First-principles data

formula, space group, case, theory, remark, result
baddeleyite (O2Zr), -, zinc-on-zirconium substitution (Zn_Zr), DD-RSH-CAM, this charge state isn't settled, "nearest-neighbour Zn–O distance, charge state -2 2.02 Å; displacement of Zn from the lattice site in charge state -2 0.14 Å"
CoI2 adsorbed on Co/Si-terminated CoSi(100), -, -, r2SCAN+rVV10//rev-vdW-DF2, the same calculation in rev-vdW-DF2 missed its lab check; the slab's lower magnetic state isn't used, "adsorbate binding energy (negative = attractive) -4.00 eV; formation energy (reference species: Co(s), HI(g), H2(g)) -3.48 eV"
reaction BrF4(g) + e⁻ → BrF3(g) + F⁻(g), -, -, r2SCAN-D4//ωB97X-D3(BJ), not checked against measurements, "Eth (thermochemical, 0 K) -1.68 eV"
amorphous Si3N4 with 4.3 NH2 and 4.3 NH per nm², -, "MoO2Cl2 adsorbed on a full inhibitor layer of methanesulfonic acid (bound by MeSO3H + NH2* → CH3SO3* + NH3; 3.4 per nm²), 1.16 nm² cell", transition-state theory on HSE06-D3(BJ)//r2SCAN+rVV10, not checked against measurements; one patch of a glass that a learned potential made; the slab has a lower form; with estimated vibrations, "Ea(molecular desorption, 400 °C) in the Arrhenius rate law 0.89 eV; log10(k_des/s⁻¹) for molecular desorption at 250 °C 9.2; log10(k_des/s⁻¹) for molecular desorption at 400 °C 11.1; log10(k_des/s⁻¹) for molecular desorption at 550 °C 12.3"
BN, F-43m, "W on B's site, neutral, 1 unpaired electron, 1e20 defects/cm³", r2SCAN + T-matrix and Boltzmann transport, this method missed its lab check; leaves out scattering by the defect's spin or reorientation; the force constants are rough, "avg. phonon-defect scattering rate (ΔM only, f = 3 THz) 9.4 ns⁻¹; avg. phonon-defect scattering rate (ΔM only, f = 4 THz) 83 ns⁻¹; avg. phonon-defect scattering rate (ΔM only, f = 6 THz) 550 ns⁻¹; avg. phonon-defect scattering rate (ΔM only, f = 8 THz) 110 ns⁻¹; avg. phonon-defect scattering rate (ΔM only, f = 12 THz) 54 ns⁻¹; avg. phonon-defect scattering rate (ΔM only, f = 16 THz) 54 ns⁻¹"
non-crystalline In–Ga–Zn oxide with [In]:[Ga]:[Zn] = 10:1:1, -, "In atom (bonded to 6 O; 3.89 Å from the defect) at an O vacancy holding two H (charge +2; as one H on metal and a hydroxyl; the missing O was bonded to 3 In and 1 Zn; nearest metals In at 1.9 Å, In at 2.3 Å, Zn at 2.6 Å, In at 2.8 Å and In at 3.4 Å)", r2SCAN, "not checked against measurements; a learned potential made the glass; without the cell's charged background, about 0.2 eV higher per unit of positive charge; with the core hole its sign may differ", initial-state In 1s binding energy relative to the average for indium in the defect-free film -0.06 eV; defect-induced initial-state shift in the In 1s binding energy of the same atom 0.09 eV
"0.781 at.% Bi-substituted Ge (Fd-3m, impurity density 3.4×10²⁰ cm⁻³)", -, "neutral dopants on a regular lattice, r2SCAN cell of the dopant-free crystal, SOC off, L valley used for the CBM", HSE06 on r2SCAN geometries, not checked against measurements; the sampled k-points may miss some valleys, EF − EC 0.285 eV
h-BN on monolayer WSe2, -, B atom (bonded to 3 N at 1.44 Å; 1.8 Å into the h-BN from the interface) in a stack, PBEsol ΔSCF on HSE06+D3(BJ) geometries, atoms' shifts narrowly missed their lab check; one small model of the interface, core-level B 1s binding-energy shift (relative to the mean line inside the h-BN) -0.08 eV; initial-state part of the B 1s shift (relative to the mean line inside the h-BN) 0.01 eV; final-state (screening) part of the B 1s shift (relative to the mean line inside the h-BN) -0.09 eV
the reaction RhHCl2* → RhCl2* + H* on Al/Rh-terminated RhAl(110), -, -, optB88-vdW//rev-vdW-DF2, the same calculation in rev-vdW-DF2 missed its lab check, "ETS − EIS, with the adsorbed reactant as initial state 0.33 eV"
substitutional N on the O site in amorphous In-Ga-O (In:Ga = 1:2), -, in place of an O atom that had two Ga neighbors at 1.81 and 1.86 Å and one In neighbor at 2.06 Å, HISS, "a learned potential made the glass; not checked against measurements, and a related check on crystals missed; a single hole may be bound too weakly; one site in one model", (0/+1) donor level below the conduction band 1.95 eV; (-1/0) acceptor level below the conduction band 0.99 eV; (0/+1) donor level above the valence band 1.93 eV; (-1/0) acceptor level above the valence band 2.88 eV
SiCl2I2* → SiClI2* + Cl* on the Si-terminated (10-11) surface of hexagonal MoSi2, -, -, RPBE//rev-vdW-DF2, an earlier saddle may be higher, "apparent activation barrier, referenced to the gas-phase reactant 1.13 eV"
elementary step MoF6* + H* → MoF5* + HF* on β-Mo2N(001) with mixed Mo/N termination, -, -, harmonic transition-state theory on r2SCAN+rVV10//rev-vdW-DF2, "the same calculation in rev-vdW-DF2 missed its lab check on barriers; may include the slab's own magnetism; the saddle has no imaginary mode on a rigid slab; a lower path, on which other bonds change too, may exist", "lg(kf/s⁻¹) at 200 °C, site-normalised, unit coverages -5.9; lg(kf/s⁻¹) at 300 °C, site-normalised, unit coverages -3.0; lg(kf/s⁻¹) at 400 °C, site-normalised, unit coverages -1.0"
2×1-reconstructed Si(100) with both atoms of each dimer terminated by one Cl apiece, -, "reaction GeH4 → GeH3* + H* (opening one of the surface's Si-Si bonds), in-plane cell area 1.18 nm²", optB88-vdW//r2SCAN+rVV10, not checked against measurements, reaction energy from the separated reactants to the adsorbed products 0.34 eV
rock salt AlN with Li on 16.7% of the cation sites and V on 16.7% of the cation sites, -, "stress-free, one quasi-random Al32Li8V8N48 cell", HSE06 on r2SCAN+rVV10 geometries, this method missed its lab check, calculated E_gap (counting any defect levels) 1.27 eV
gas-phase reaction SnH3(NMe2) → SnH3 + NMe2, -, -, PBE0-D3(BJ), not checked against measurements, bond dissociation enthalpy at 298 K 236.8 kJ/mol; entropy of reaction at 298 K and 1 bar 169 J/(mol K)
bixbyite In2O3, Ia-3, Si on O's site, r2SCAN, -, "net atomic charge of Si from Bader analysis, defect charge state +6 3.30 e; net atomic charge of Si from Bader analysis, defect charge state +4 3.29 e"